First-principles data

Compound, System, Method, Remark, Result
"Sr-doped polar orthorhombic (Pca2_1) Hf0.5Zr0.5O2 with Sr on 3.12% of cation sites, compensating vacancies on 1.56% and uncompensated vacancies on 1.56% of the O sites", "unstressed, disorder represented by a single Zr16Hf15SrO62 quasirandom cell", r2SCAN, not checked against measurements, lattice constant a 5.259 Å; lattice parameter b 5.064 Å; unit-cell dimension along the c axis 5.104 Å
the gas-phase ligand exchange Ir(CH2CHCH2)(CO)3 + SiH3N(CH3)2 → Ir(N(CH3)2)(CO)3 + SiH3CH2CHCH2, -, ωB97M-V//ωB97X-D3(BJ), -, "transmission coefficient κ (Eckart tunneling, highest TS, 100 °C) 1; transmission coefficient κ (Eckart tunneling, highest TS, 200 °C) 1; transmission coefficient κ (Eckart tunneling, highest TS, 300 °C) 1; transmission coefficient κ (Eckart tunneling, highest TS, 400 °C) 1"
second intermediate in the aqueous cleavage of the Si-O bond of Si(OH)F2-OSi(OH)3 (a cluster model of SiO2) by HF with H3PO4, "3 further explicit waters, etchant at 1 mol/L, its parts already together, associative path; at this point: adduct", ωB97M-V/SMD//B3LYP-D4, -, Wiberg index of the scissile Si–O bond to the leaving group 0.35; partial charge on the central Si from IAO population analysis 2.04 e; IAO atomic charge on the departing O atom -0.87 e
α-alumina, "(F(O)–Zn(Al)) defect complex, charge +1, spin 1/2, about C1 symmetry, nucleus: O with 3 Al at 1.91 to 2.00 Å, with the most spin", HSE06, -, isotropic ¹⁷O HFCC -49.1 MHz; anisotropic ¹⁷O hyperfine coupling constant b (A∥ = a + 2b) -111 MHz; nuclear quadrupole coupling constant of ¹⁷O -11.8 MHz; η_EFG 0.19; integrated spin magnetization in the atom's Voronoi volume 0.703 electrons; PAW-sphere s spin population of the atom 0.011 electrons
"MoCl5 adsorbed on a free monolayer of MoS2, with one top S in 16 missing", "coverage 0.72 per nm², intact", rev-vdW-DF2//r2SCAN+rVV10, "not checked against measurements; the gap nearly closes, so it's sensitive to the cell and method; at best metastable, as a reacted form is lower in r2SCAN+rVV10", E_ad (negative values indicate attraction to the surface) -0.55 eV
amorphous Ga2O3, "O atom (bonded to 3 Ga; 3.46 Å from the defect) at an O vacancy with one H 2.6 Å away (charge -1; as H on metal; the missing O was bonded to 4 Ga; the metals nearest to the vacant site are Ga at 1.5 Å, Ga at 1.8 Å, Ga at 2.3 Å, Ga at 2.3 Å and Ga at 3.3 Å)", HSE06 on r2SCAN geometries, such values missed their lab check; a learned potential made the glass; metals trap two of the electrons, ¹⁷O QCC (C_Q) 5.67 MHz
Te-doped 2H-MoSe2 (P63/mmc) with 2.08% of Se sites substituted (6.7×10²⁰ cm⁻³), "bulk layered material, ordered neutral dopants, lattice constants fixed at pristine r2SCAN+rVV10 values, SOC neglected", TASK on r2SCAN+rVV10 geometries, the same calculation in HSE06 missed its lab check, computed Δ(E_C − E_V) on doping for the host-like band edges -0.020 eV
HI* → H* + I* on PF3-precovered Rh(111) (3.0 PF3/nm²), slab area 1.01 × 10⁻¹⁴ cm² per cell, rev-vdW-DF2, this method missed its lab check on clean surfaces' barriers; any barrier to entering the layer is left out; the saddle is mainly another motion than the bond's breaking, "E_a,app (from the gas-phase reactant) -0.84 eV"